{"compound": "MnHfF6", "space_group": "R-3", "method": "LDA", "magnetic moment [μB per atom]": 0.62}
{"compound": "tetragonal Zn₂PBr", "space_group": "No. 122", "system": "uniaxial strain ∥ [001]: -1%", "method": "PBEsol", "volume [Å³ per atom]": 22.8}
{"compound": "rhombohedral barium hexafluoronickelate(IV)", "space_group": "No. 166", "method": "PBEsol", "remark": "without LO-TO splitting", "maximum zone-center phonon frequency (no LO-TO splitting) [cm-1]": 616}
{"compound": "ZnPb4SSe4", "space_group": "Imm2", "method": "LDA", "ΔHf [eV/atom]": -0.52}
{"compound": "tetragonal Hf₂Zr₃Zn", "space_group": "No. 123", "method": "r²SCAN", "volume [Å³ per atom]": 21.5}
{"compound": "K2NiF4-type dicalcium silicate", "space_group": "No. 139", "method": "r²SCAN", "lowest zone-center optical phonon frequency (negative if imaginary) [cm-1]": 202.1, "average high-frequency dielectric constant": 3.498, "direction-averaged n(0)": 1.870, "Δn (ne − no)": 0.005, "measured": "Ca2SiO4 (larnite): refractive index = 1.715 (at 589 nm, single tabulated value); Ca2SiO4 (larnite, P21/c): size of the birefringence = 0.023 (at 589 nm)"}
{"compound": "Zr4Au3In", "space_group": "P4/mmm", "method": "PBEsol", "compression modulus [GPa]": 132}
{"compound": "cubic FeNi₇", "space_group": "No. 225", "method": "MEAM (force field)", "remark": "without LO-TO splitting", "maximum zone-center phonon frequency (no LO-TO splitting) [cm-1]": 310}
{"compound": "tetragonal NaLi₂AuI₄", "space_group": "No. 121", "system": "in the unit cell of NaLi₂AgI₄", "method": "PBEsol", "remark": "without LO-TO splitting", "maximum zone-center phonon frequency (no LO-TO splitting) [cm-1]": 282}
{"compound": "tetragonal BaCd₂AgGe", "space_group": "No. 107", "method": "PBEsol", "DOS within ~0.2 eV of EF [states/eV per atom]": 0.367, "GH [GPa]": 27.09, "E_Hill [GPa]": 69.98, "c11 [GPa]": 99.29, "c12 [GPa]": 19.43, "c13 [GPa]": 44.82}
{"compound": "cubic Sc₃AlN", "space_group": "No. 221", "method": "PET-OMAD-S (machine-learned potential)", "speed of sound (longitudinal, polycrystalline) [km s⁻¹]": 7.931, "S-wave velocity of the polycrystalline material [km s⁻¹]": 4.895, "elastic Debye temperature θD [K]": 628.5}
{"compound": "tetragonal RbAuS₂", "space_group": "No. 127", "method": "r²SCAN", "remark": "without LO-TO splitting", "maximum zone-center phonon frequency (no LO-TO splitting) [cm-1]": 331}
{"compound": "cubic CaZn₂La", "space_group": "No. 225", "method": "r²SCAN", "remark": "doubtful", "avg. Fermi velocity vF [10⁵ m/s]": 4.667}
{"compound": "tetragonal Cs₂Ca₂AsBi", "space_group": "No. 99", "method": "PBEsol", "remark": "doubtful: two programs disagree under PBEsol", "directionally averaged hole effective mass (harmonic mean) [m0]": 1.241}
{"compound": "rhombohedral Cs₃PS₃", "space_group": "No. 160", "method": "PBEsol", "remark": "doubtful", "directionally averaged hole effective mass (harmonic mean) [m0]": 1.989}
{"compound": "SrCuLaSe3", "space_group": "P21/m", "method": "r2SCAN+D3(BJ)", "volume [Å³ per atom]": 27.1}